DFT results

Formula & Symmetry & System & Theory & Remark & Separation of the strontium–oxygen neighbours most extended by the load when sheared to 0% strain [Å] & Separation of the strontium–oxygen neighbours most extended by the load when sheared to 1.4% strain [Å] & Separation of the strontium–oxygen neighbours most extended by the load when sheared to 3.5% strain [Å] & Separation of the strontium–oxygen neighbours most extended by the load when sheared to 7% strain [Å] & Separation of the strontium–oxygen neighbours most extended by the load when sheared to 10.5% strain [Å] & Separation of the strontium–oxygen neighbours most extended by the load when sheared to 14% strain [Å] \\
\hline
strontium titanate (SrTiO3) & Pm-3m & cubic perovskite structure, in shear on (110) along [001], other stresses relaxed & DFT (r2SCAN) & in r2SCAN the structure is unstable, or nearly so, even before it's strained & 2.762 & 2.763 & 2.765 & 2.774 & 2.789 & 2.811 \\